First-principles data

crystal & symmetry & case & theory & remark & result \\
\hline
amorphous SiO2 with 2.1 OSiMe3 and 2.1 OH per nm² & - & C atom (in C11H20O2; bonded to O and 2 C, and to C of the surface) of reacted 2,2,6,6-tetramethyl-3,5-heptanedione (enol) (turned into C12H23O2 (with CH3 from the slab, on Si)), coverage 0.69 per nm² & r²SCAN+rVV10 & one small patch, and a learned potential made the glass; the surface is metastable, as it has a lower form; other products may be lower & r(C-O) 1.45 Å; minimum bond distance r$_{min}$(C–C) 1.51 Å; longest C–C bond 1.57 Å; C–C bond length to the surface 1.53 Å; perpendicular height above the outermost heavy atom of the adsorbate-free substrate 0.7 Å \\
hexagonal La2O3 & P-3m1 & Al on La's site next to a vacancy of O, charge 0, on the O site with 4 La at 2.37 to 2.45 Å, atom: Al with 3 O at 1.84 to 1.86 Å, part of the defect & r2SCAN & - & Al Bader charge q (ground state) 1.28 e \\
amorphous indium gallium oxide with an atomic In:Ga ratio of 1:1 & - & In atom (bonded to 4 O and 1 H; to 5 O without the defect; 2.10 Å from the defect) at an O vacancy holding one H (charge +1; as H on metal; the missing O was bonded to 3 In and 1 Ga; nearest metals In at 2.0 Å, In at 2.1 Å, Ga at 2.4 Å, In at 2.6 Å and In at 3.8 Å) & r2SCAN & not checked against measurements; a learned potential made the glass; without the cell's charged background, about 0.2 eV higher per unit of positive charge; with the core hole its sign may differ & In 1s binding energy shift in the initial-state approximation, relative to the In mean in the pristine film 0.53 eV; initial-state contribution to the In 1s binding energy shift, referenced to the same atom with no defect present 0.44 eV \\
GaSb & - & interstitial H atom paired with an interstitial H atom, charge 0, C1 but nearly Cs symmetry, local vibrational mode: the 2nd highest of 4, mainly a rattling of the whole H2 molecule & r2SCAN & less sure, as it changed much with one k-point & harmonic vibrational frequency 608 cm⁻¹; wavenumber ν̃ in the harmonic approximation for ²H on both H sites of the defect 432 cm⁻¹ \\